First-principles data

## amorphous phase of InGaZnO₄ (3 K/ps quench), O atom (bonded to 1 In and 2 Ga; to 2 In and 2 Ga without the defect; 3.23 Å from the defect) at an O vacancy holding two H (charge +2; as one H on metal and a hydroxyl; the missing O was bonded to 3 Ga; nearest metals Ga at 1.6 Å, Ga at 2.1 Å, Ga at 2.7 Å, Ga at 2.9 Å and In at 3.4 Å)
HSE06 on r2SCAN geometries results
remark: such values missed their lab check; a learned potential made the glass; includes a lasting rearrangement of the glass
oxygen-17 quadrupolar coupling C_Q: 3.60 MHz

## amorphous InGaZnO_x (In/Ga/Zn molar ratio 1/2/1), O atom (of a hydroxyl; neighbours Ga at 1.87 Å (which has 4 O), In at 2.21 Å (6 O), Zn at 2.30 Å (5 O); H at 0.977 Å; 0.98 Å from the defect) at interstitial H (charge +1; as a hydroxyl; nearest metals Ga at 2.4 Å, Zn at 2.7 Å, In at 2.7 Å, Ga at 2.8 Å and In at 3.0 Å)
HSE06 on r2SCAN geometries results
remark: such values missed their lab check; a learned potential made the glass
oxygen-17 quadrupolar coupling C_Q: -6.29 MHz
asymmetry parameter of the nuclear quadrupole interaction: 0.86